Computed values

crystal; space group; case; method; result
Ba1 Sc2 Sn3; No. 2; -; r2SCAN; formation energy per atom -0.70 eV/atom
Hg1 Mg2 O3; No. 166; -; r2SCAN+rVV10; "mass per unit volume 7.06 g/cm³; energy relative to competing phases 22 meV atom⁻¹; cohesive energy 4.30 eV/atom"
ordered Ta0.25Nb0.75Mn2Sn(1 1 0) slab; No. 221; -; PBEsol; surface energy per unit area 1.93 J m-2
Cl4 Cr1 O2 W1; No. 12; -; r2SCAN+U+rVV10; bulk modulus B0 45 GPa
Mg2 O12 Zr5; No. 2; -; HSE06; calculated smallest valence-to-conduction band separation at the same k-point 5.72 eV
MgAlB15C; P21/c; no spin; r2SCAN; "mass per unit volume 2.68 g/cm³; cohesive energy 5.93 eV/atom"
Mn1 Ni1 S2; No. 122; -; r2SCAN+rVV10; average volume per atom 18.2 Å^3/atom
In2Ge2Te; I41/amd; (107) surface; r2SCAN+rVV10; surface energy per unit area 0.69 J m-2
Na3Li2Fe3Zr2Ti2O15; P3; -; r2SCAN; "magnetization allowing for noncollinear spins 0.00 T; resultant moment per magnetic site with spin orientations relaxed 0.00 Bohr magnetons"
C3 Fe4 Mn1; No. 63; -; r2SCAN; "mass per unit volume 6.96 g/cm³; energy relative to competing phases 273 meV atom⁻¹; cohesive energy 5.33 eV/atom; DOS at the Fermi level 0.58 per eV per atom"
Mg3 Ni1 Sb1; No. 3; -; r2SCAN+rVV10; average volume per atom 21.8 Å^3/atom
Hf1 O6 Th2(01-11) slab; No. 164; -; r2SCAN; surface energy per unit area 0.84 J m-2